First-principles data

At the ωB97M-V//ωB97X-D3(BJ) level, the bimolecular gas-phase insertion step SiH<sub>2</sub> + WOCl<sub>4</sub> → WO(SiH<sub>2</sub>Cl)Cl<sub>3</sub> (remark: this method missed its lab check on transition metals' reaction enthalpies) shows an enthalpy of reaction at 298 K of -252.4 kJ/mol, a Gibbs free energy of reaction at 100 °C and 1 bar of -196.2 kJ/mol, a Gibbs free energy of reaction at 200 °C and 1 bar of -180.5 kJ/mol, a Gibbs free energy of reaction at 300 °C and 1 bar of -164.8 kJ/mol and a Gibbs free energy of reaction at 400 °C and 1 bar of -149.2 kJ/mol. At the PBE0-D3(BJ)//ωB97X-D3(BJ) level, the gas-phase ligand exchange Cu(Me-amd) + BH3 → CuH + BH2N(C(CH3)(NCH3))(CH3) (Me-amd: N,N'-dimethylacetamidinate) (remark: not checked against measurements) shows an enthalpy of reaction at 298 K of -114.6 kJ/mol. At the PBE0-D3(BJ) level, the gas-phase reaction cyclo[C(CH3)(SiI3)CHCHCHCH] → MeCp + SiI3 (remark: not checked against measurements) shows a reaction enthalpy at 298 K of 248.5 kJ/mol and an entropy change on reaction at a temperature of 298 K and a pressure of 1 bar of 210 J/(mol K). At the ωB97M(2)//PBE0-D3(BJ) level, the gas-phase reaction SiI3N(C(CH3)(NCH(CH3)2))(CH(CH3)2) → SiI3N(C(CH3)(NCH(CH3)2))(CHCH3) + CH3 (remark: not checked against measurements) shows a reaction enthalpy at 298 K of 335.3 kJ/mol. At the PBE0-D3(BJ) level, the gas-phase reaction Al(acac)Cl2 → Al(CH3C(O)CHC(CH2)O)Cl2 + H (acac: acetylacetonate) (remark: not checked against measurements) shows a reaction enthalpy at 298 K of 377.4 kJ/mol and an entropy change on reaction at a temperature of 298 K and a pressure of 1 bar of 117 J/(mol K). According to r2SCAN+rVV10//PBE0-D3(BJ), the gas-phase reaction CH3CH(CH3)NCCH2 → CH3CHCH3 + CH2CN (remark: not checked against measurements) has a reaction enthalpy at 298 K of 202.3 kJ/mol. According to PBE0-D3(BJ), the gas-phase reaction SiH3(OEt) → SiH4 + MeCHO (remark: not checked against measurements) has a reaction enthalpy at 298 K of 147.7 kJ/mol and a reaction entropy at a temperature of 298 K and a pressure of 1 bar of 142 J/(mol K). At the PBE0-D3(BJ) level, the gas-phase reaction ZnH(nPr) → Zn + C3H8 (remark: not checked against measurements) shows a reaction enthalpy at 298 K of -43.3 kJ/mol and a reaction entropy at a temperature of 298 K and a pressure of 1 bar of 97 J/(mol K).